Simulation summary

HSEsol predicts that the (100) surface of CdSnO3 in Pnma (8.4 Å film) (remark: doubtful: it includes the strain energy of another functional's geometry) has a surface energy of 1.35 J/m2.

r2SCAN+rVV10+SOC predicts that Si substituting for Ge (site 2 of 4) in La2NiCuGe4 in C2 (1 in 16) has an electronic density of states near the Fermi level (within about 0.4 eV) of 0.335 states/eV per atom.

PBEsol predicts that Sr2PbB3P3O15 in C2 has an alloy formation enthalpy from the P3221 parent compounds PbBPO$_{5}$ and SrBPO$_{5}$ of 0.087 meV atom⁻¹.

r2SCAN gives Y$_{3}$ScIn$_{4}$ in P4/mmm, No. 123 an electronic density of states near the Fermi level (within about 0.4 eV) of 0.599 states/eV per atom.

PBEsol predicts that F$_{\mathrm{O}}$ (site 4 of 8) in Ca$_{3}$LaTi$_{4}$O$_{12}$ in Pm, No. 6 (1-in-24 replacement) has an electronic density of states near the Fermi level (within about 0.4 eV) of 0.274 states/eV per atom.

BEEF-vdW gives La$_{2}$NiCuSi$_{4}$ in C2, No. 5 an electronic density of states near the Fermi level (within about 0.4 eV) of 0.339 states/eV per atom.

SCAN gives a 2D sheet of Si$_{2}$Te$_{2}$I in P-1, No. 2 (layer count 2) an E$_{vac}$ − E$_{VBM}$ of 5.09 eV.

r2SCAN predicts that neutral V$_{\mathrm{Ta}}$ in a sheet of NaTaOCl$_{4}$ (supercell size: 28 atoms, reference: pure elements) has an E$_{f}$ of 13.32 eV.